First-principles data

cubic Bi2Cd [Pa-3] by r²SCAN+rVV10 → elastic shear modulus 2 GPa, Young's modulus E 5 GPa
orthorhombic CdSb2 [Pna21], (100) facet by r²SCAN → surface formation energy 0.26 J/m²
hexagonal Bi3InPt4Li [P-6m2] by r²SCAN → total magnetic moment per atom 0.00 μ_B/atom
orthorhombic Cu2SiTe3 [Cmc21], (100) facet by r²SCAN → surface formation energy 0.25 J/m²